{"compound": "Ba3ScFe2O9", "space_group": "P-3m1", "system": "neutral O vacancy (next to 1 Fe), 30-atom cell, from the pure elements", "method": "PBEsol", "formation energy E_f [eV]": 2.07}
{"compound": "Cd2Sn3ZnO6", "space_group": "Cm", "system": "neutral Cd vacancy (4-fold site), 24-atom cell, from the pure elements", "method": "LDA", "formation energy E_f [eV]": 2.38}
{"compound": "Ir2 Pd1 Y3", "space_group": "#65", "system": "neutral antisite Pd on the Y sublattice (PdY) (8-fold site), 24-atom cell, μi = μi(pure element)", "method": "PBEsol", "formation energy E_f [eV]": 1.61}
{"compound": "Hf1 Mg1 Sc2", "space_group": "#123", "system": "neutral Sc vacancy (VSc), 48-atom cell, μi = μi(pure element)", "method": "r²SCAN", "formation energy E_f [eV]": 2.16}
{"compound": "ordered ZnS₀.₅Se₀.₃₇₅Te₀.₁₂₅", "space_group": "#25", "system": "neutral Zn vacancy (VZn) (site 4 of 5), 32-atom cell, μi = μi(pure element)", "method": "r2SCAN+rVV10", "remark": "doubtful: it includes the strain energy of another functional's geometry", "formation energy E_f [eV]": 3.88}
{"compound": "K1 Na1 Nb1 O5 Sm1", "space_group": "#129", "system": "neutral K vacancy (VK), 36-atom cell, μi = μi(pure element)", "method": "MACE-MPA-0 (machine-learned potential)", "formation energy E_f [eV]": 2.20}
{"compound": "Au1 Sb1 Sn3", "space_group": "#1", "system": "neutral O interstitial (Oᵢ), 30-atom cell, μi = μi(pure element)", "method": "MS-PBEl", "remark": "doubtful: it includes the strain energy of another functional's geometry", "formation energy E_f [eV]": -1.37}
{"compound": "C1 Se1 Ti1 Zr1", "space_group": "#187", "system": "neutral N interstitial (Nᵢ), 32-atom cell, μi = μi(pure element)", "method": "PET-OMat-S (machine-learned potential)", "formation energy E_f [eV]": 1.27}
{"compound": "ordered MoS₀.₅Se₁.₂₅Te₀.₂₅", "space_group": "#6", "system": "neutral antisite Te on the Mo sublattice (TeMo) (next to 1 S, 3 Se and 2 Te), 24-atom cell, μi = μi(pure element)", "method": "PET-OMat-S+D3(BJ) (machine-learned potential)", "formation energy E_f [eV]": 4.56}
{"compound": "C5 Hf2 Nb2 Ti1", "space_group": "#160", "system": "neutral Hf vacancy (VHf) (site 2 of 2), 40-atom cell, μi = μi(pure element)", "method": "rev-vdW-DF2", "remark": "doubtful: it includes the strain energy of another functional's geometry", "formation energy E_f [eV]": 7.22}
{"compound": "VSnS4", "space_group": "P21/c", "system": "neutral S vacancy (next to 1 S and 1 V), 24-atom cell, from the pure elements", "method": "BLYP", "remark": "doubtful: it includes the strain energy of another functional's geometry", "formation energy E_f [eV]": -0.76}
{"compound": "Ca1 Zn1", "space_group": "#63", "system": "neutral Zn vacancy (VZn), Ca-rich environment, 24 atoms per supercell", "method": "LDA", "remark": "doubtful: it includes the strain energy of another functional's geometry", "formation energy E_f [eV]": 0.39}
{"compound": "NbMo3C2N2", "space_group": "P-6m2", "system": "neutral Mo vacancy (next to 3 C and 3 N), 32-atom cell, from the pure elements", "method": "MACE-MPA-0 (machine-learned potential)", "formation energy E_f [eV]": 2.11}
{"compound": "Hf4VC5", "space_group": "R-3m", "system": "neutral Hf vacancy (site 1 of 2), 30-atom cell, from the pure elements", "method": "r²SCAN", "formation energy E_f [eV]": 9.64}
{"compound": "Ga1 Rh1 Zr4", "space_group": "#97", "system": "neutral O interstitial (Oᵢ), 24-atom cell, μi = μi(pure element)", "method": "r2SCAN+D3(BJ)", "formation energy E_f [eV]": -4.73}
{"compound": "tavorite LiNiSO₄F", "system": "neutral O vacancy (VO) (site 2 of 4), 32-atom cell, μi = μi(pure element)", "method": "r2SCAN+rVV10", "formation energy E_f [eV]": 3.06}
{"compound": "Pb6Se5Te", "space_group": "Pmmm", "system": "neutral Te-on-Se antisite (site 3 of 3), 24-atom cell, from the pure elements", "method": "MS1", "remark": "doubtful: it includes the strain energy of another functional's geometry", "formation energy E_f [eV]": 0.28}
{"compound": "O8 Pd3 Sb1", "space_group": "#166", "system": "neutral O vacancy (VO) (next to 2 Pd and 1 Sb), 24-atom cell, μi = μi(pure element)", "method": "MACE-MPA-0 (machine-learned potential)", "formation energy E_f [eV]": 2.22}
{"compound": "B3 Nb1 Sc1", "space_group": "#63", "system": "neutral B vacancy (VB) (site 1 of 3), 50-atom cell, μi = μi(pure element)", "method": "r2SCAN+SOC", "remark": "doubtful: it includes the strain energy of another functional's geometry", "formation energy E_f [eV]": 3.27}
{"compound": "Ag1 Ba2 Sr1", "space_group": "#160", "system": "neutral H interstitial (Hᵢ), 28-atom cell, μi = μi(pure element)", "method": "HSE06", "remark": "doubtful: it includes the strain energy of another functional's geometry", "formation energy E_f [eV]": -0.91}
{"compound": "Ge3 Ti5", "space_group": "#69", "system": "neutral H interstitial (Hᵢ), Ti-rich environment, 32 atoms per supercell", "method": "r2SCAN+D3(BJ)-ATM", "formation energy E_f [eV]": -1.14}
{"compound": "ordered Cs₀.₅K₀.₅InPb", "space_group": "#99", "system": "neutral native Cs interstitial (Csᵢ), 24-atom cell, μi = μi(pure element)", "method": "PET-OMat-S (machine-learned potential)", "formation energy E_f [eV]": 0.79}
{"compound": "PtNi5Al6", "space_group": "P4/mmm", "system": "neutral Al vacancy (site 3 of 3), 48-atom cell, from the pure elements", "method": "r²SCAN", "formation energy E_f [eV]": 2.83}
{"compound": "Pd3NiSi4", "space_group": "Pm", "system": "neutral Ni-on-Pd antisite (site 3 of 3), 32-atom cell, from the pure elements", "method": "rev-vdW-DF2", "remark": "doubtful: it includes the strain energy of another functional's geometry", "formation energy E_f [eV]": 0.09}
{"compound": "Al2 As7 Ga4 In1", "space_group": "#160", "system": "neutral Ga vacancy (VGa) (site 3 of 4), 42-atom cell, μi = μi(pure element)", "method": "r2SCAN+D3(BJ)-ATM", "remark": "doubtful: it includes the strain energy of another functional's geometry", "formation energy E_f [eV]": 3.90}
{"compound": "Cu4 Ni1 Zr1", "space_group": "#216", "system": "neutral Zr vacancy (VZr), 24-atom cell, μi = μi(pure element)", "method": "SevenNet-0 (machine-learned potential)", "formation energy E_f [eV]": 2.79}
{"compound": "Ge1 La2 Rh3", "space_group": "#194", "system": "neutral Rh vacancy (VRh), 36-atom cell, μi = μi(pure element)", "method": "r2SCAN+SOC", "remark": "doubtful: it includes the strain energy of another functional's geometry", "formation energy E_f [eV]": 1.85}
{"compound": "MgAgCl3", "space_group": "R-3", "system": "neutral Cl vacancy, 40-atom cell, from the pure elements", "method": "TM", "remark": "doubtful: it includes the strain energy of another functional's geometry", "formation energy E_f [eV]": 3.55}
{"compound": "Cl6 Cs2 Pb1", "space_group": "#147", "system": "neutral Cs vacancy (VCs), 27-atom cell, μi = μi(pure element)", "method": "MACE-MPA-0 (machine-learned potential)", "formation energy E_f [eV]": 4.53}
{"compound": "Al1 As2 Ti6", "space_group": "#157", "system": "neutral Ti vacancy (VTi) (11-fold site), 27-atom cell, μi = μi(pure element)", "method": "optB88-vdW", "remark": "doubtful: it includes the strain energy of another functional's geometry", "formation energy E_f [eV]": 0.78}
{"compound": "Cd5 S1 Te5 Zn1", "space_group": "#156", "system": "neutral antisite S on the Te sublattice (STe) (site 2 of 5), 36-atom cell, μi = μi(pure element)", "method": "r²SCAN", "formation energy E_f [eV]": -0.08}
{"compound": "In1 O1 Sr3", "space_group": "#51", "system": "neutral In vacancy (VIn), 30-atom cell, μi = μi(pure element)", "method": "r2SCAN+D3(BJ)", "remark": "doubtful: it includes the strain energy of another functional's geometry", "formation energy E_f [eV]": 1.48}